At the scalar-relativistic CCSD(T) level, the isolated neutral Mn–Ni diatomic system (lowest state identified, spin-unrestricted SCF) (remark: unlike r2SCAN's) shows a net number of unpaired spins at a separation of 1.2 Å of 1 and a net number of unpaired spins at a separation of 2 Å of 7.
According to scalar-relativistic Hartree-Fock, the isolated neutral V–Hf diatomic system (lowest state identified, spin-unrestricted SCF) (remark: unlike r2SCAN's) has a net number of unpaired spins at a separation of 1.3 Å of 3, a net number of unpaired spins at a separation of 1.4 Å of 3 and a net number of unpaired spins at a separation of 1.5 Å of 3.
According to scalar-relativistic r2SCAN, the isolated neutral Hf–Os diatomic system (lowest state identified, spin-unrestricted SCF) has a net number of unpaired spins at a separation of 1.8 Å of 0.00 and a net number of unpaired spins at a separation of 2 Å of 0.00.
At the scalar-relativistic r2SCAN level, the isolated neutral In–Os diatomic system (lowest state identified, spin-unrestricted SCF) (remark: spin-contaminated, so the true ground state's may differ) shows a net number of unpaired spins at a separation of 0.45 Å of 1 and a net number of unpaired spins at a separation of 1.6 Å of 1.
At the scalar-relativistic r2SCAN level, the isolated neutral Co–Ag diatomic system (lowest state identified, spin-unrestricted SCF) shows a net number of unpaired spins at a separation of 0.3 Å of 0.00, a net number of unpaired spins at a separation of 0.35 Å of 0.00, a net number of unpaired spins at a separation of 0.4 Å of 0.00, a net number of unpaired spins at a separation of 0.45 Å of 0.00, a net number of unpaired spins at a separation of 0.6 Å of 0.00 and a net number of unpaired spins at a separation of 0.7 Å of 0.00.
According to scalar-relativistic PBE0, the isolated neutral Li–Tc diatomic system (lowest state identified, spin-unrestricted SCF) (remark: unlike r2SCAN's) has a net number of unpaired spins at a separation of 1.4 Å of 2.
According to scalar-relativistic r2SCAN, an isolated pair of neutral F and Hf atoms (lowest electronic state found, spin-unrestricted) has a net number of unpaired spins at a separation of 0.2 Å of 1, a net number of unpaired spins at a separation of 0.25 Å of 1, a net number of unpaired spins at a separation of 0.3 Å of 1, a net number of unpaired spins at a separation of 0.35 Å of 1, a net number of unpaired spins at a separation of 0.4 Å of 1 and a net number of unpaired spins at a separation of 0.45 Å of 1.
At the scalar-relativistic Hartree-Fock level, the isolated neutral N–Ir diatomic system (lowest state identified, spin-unrestricted SCF) (remark: unlike r2SCAN's) shows a net number of unpaired spins at a separation of 0.7 Å of 2.
At the scalar-relativistic Hartree-Fock level, the isolated neutral Fe–Ba diatomic system (lowest state identified, spin-unrestricted SCF) (remark: unlike r2SCAN's) shows a net number of unpaired spins at a separation of 0.4 Å of 2, a net number of unpaired spins at a separation of 0.5 Å of 2, a net number of unpaired spins at a separation of 1.3 Å of 2, a net number of unpaired spins at a separation of 1.4 Å of 2, a net number of unpaired spins at a separation of 1.5 Å of 2 and a net number of unpaired spins at a separation of 1.6 Å of 2.
According to scalar-relativistic MP2, an isolated pair of neutral Sc and Bi atoms (lowest electronic state found, spin-unrestricted) (remark: unlike r2SCAN's) has a net number of unpaired spins at a separation of 1.5 Å of 0.00.
According to scalar-relativistic Hartree-Fock, an isolated pair of neutral Fe and Re atoms (lowest electronic state found, spin-unrestricted) (remark: unlike r2SCAN's) has a net number of unpaired spins at a separation of 0.45 Å of 3, a net number of unpaired spins at a separation of 0.5 Å of 5, a net number of unpaired spins at a separation of 1.1 Å of 1, a net number of unpaired spins at a separation of 1.5 Å of 1, a net number of unpaired spins at a separation of 1.6 Å of 1 and a net number of unpaired spins at a separation of 1.8 Å of 1.
According to scalar-relativistic Hartree-Fock, the isolated neutral Ge–Hf diatomic system (lowest state identified, spin-unrestricted SCF) (remark: unlike r2SCAN's) has a net number of unpaired spins at a separation of 1.4 Å of 2, a net number of unpaired spins at a separation of 1.5 Å of 2, a net number of unpaired spins at a separation of 1.6 Å of 2, a net number of unpaired spins at a separation of 1.8 Å of 2, a net number of unpaired spins at a separation of 2 Å of 2 and a net number of unpaired spins at a separation of 2.2 Å of 4.
At the scalar-relativistic r2SCAN level, the isolated neutral Rb–Hg diatomic system (lowest state identified, spin-unrestricted SCF) shows a net number of unpaired spins at a separation of 2.4 Å of 1, a net number of unpaired spins at a separation of 2.6 Å of 1, a net number of unpaired spins at a separation of 2.8 Å of 1, a net number of unpaired spins at a separation of 3 Å of 1, a net number of unpaired spins at a separation of 3.25 Å of 1 and a net number of unpaired spins at a separation of 3.5 Å of 1.
At the scalar-relativistic r2SCAN level, the isolated neutral Cl–Ru diatomic system (lowest state identified, spin-unrestricted SCF) shows a net number of unpaired spins at a separation of 1.4 Å of 3, a net number of unpaired spins at a separation of 1.5 Å of 3, a net number of unpaired spins at a separation of 1.6 Å of 3, a net number of unpaired spins at a separation of 1.8 Å of 3 and a net number of unpaired spins at a separation of 2 Å of 3.
According to scalar-relativistic r2SCAN, the isolated neutral C–Xe diatomic system (lowest state identified, spin-unrestricted SCF) has a net number of unpaired spins at a separation of 1.6 Å of 2, a net number of unpaired spins at a separation of 1.8 Å of 2, a net number of unpaired spins at a separation of 2 Å of 2, a net number of unpaired spins at a separation of 2.2 Å of 2 and a net number of unpaired spins at a separation of 2.4 Å of 2.
At the scalar-relativistic ωB97M-V level, the isolated neutral Re–Hg diatomic system (lowest state identified, spin-unrestricted SCF) (remark: unlike r2SCAN's) shows a net number of unpaired spins at a separation of 0.7 Å of 1.
At the scalar-relativistic PBE0 level, the isolated neutral Ar–Ca diatomic system (lowest state identified, spin-unrestricted SCF) (remark: unlike r2SCAN's) shows a net number of unpaired spins at a separation of 0.25 Å of 0.00.
According to scalar-relativistic Hartree-Fock, an isolated pair of neutral Si and Hf atoms (lowest electronic state found, spin-unrestricted) (remark: unlike r2SCAN's) has a net number of unpaired spins at a separation of 1.4 Å of 2, a net number of unpaired spins at a separation of 1.5 Å of 2, a net number of unpaired spins at a separation of 1.8 Å of 2, a net number of unpaired spins at a separation of 2 Å of 2 and a net number of unpaired spins at a separation of 2.2 Å of 2.
According to scalar-relativistic Hartree-Fock, the isolated neutral Kr–Bi diatomic system (lowest state identified, spin-unrestricted SCF) (remark: unlike r2SCAN's) has a net number of unpaired spins at a separation of 0.4 Å of 3 and a net number of unpaired spins at a separation of 0.6 Å of 3.
At the scalar-relativistic r2SCAN level, an isolated pair of neutral Sc and Cr atoms (lowest electronic state found, spin-unrestricted) (remark: spin-contaminated, so the true ground state's may differ) shows a net number of unpaired spins at a separation of 1.8 Å of 3 and a net number of unpaired spins at a separation of 2 Å of 3.
At the scalar-relativistic CCSD(T) level, an isolated pair of neutral P and Bi atoms (lowest electronic state found, spin-unrestricted) (remark: unlike r2SCAN's) shows a net number of unpaired spins at a separation of 0.6 Å of 0.00.
According to scalar-relativistic r2SCAN, the isolated neutral N–Rb diatomic system (lowest state identified, spin-unrestricted SCF) has a net number of unpaired spins at a separation of 0.6 Å of 0.00, a net number of unpaired spins at a separation of 0.7 Å of 0.00, a net number of unpaired spins at a separation of 0.8 Å of 0.00, a net number of unpaired spins at a separation of 0.9 Å of 0.00, a net number of unpaired spins at a separation of 1 Å of 0.00 and a net number of unpaired spins at a separation of 1.1 Å of 0.00.
According to scalar-relativistic r2SCAN, an isolated neutral K atom (minimum-energy state among those found, spin-unrestricted) has a net number of unpaired spins of 1 and a highest occupied orbital energy of -2.59 eV.
According to scalar-relativistic r2SCAN, the isolated neutral Ni–Br diatomic system (lowest state identified, spin-unrestricted SCF) has a net number of unpaired spins at a separation of 0.6 Å of 1, a net number of unpaired spins at a separation of 0.7 Å of 1, a net number of unpaired spins at a separation of 0.8 Å of 1, a net number of unpaired spins at a separation of 0.9 Å of 1, a net number of unpaired spins at a separation of 1 Å of 1 and a net number of unpaired spins at a separation of 1.1 Å of 1.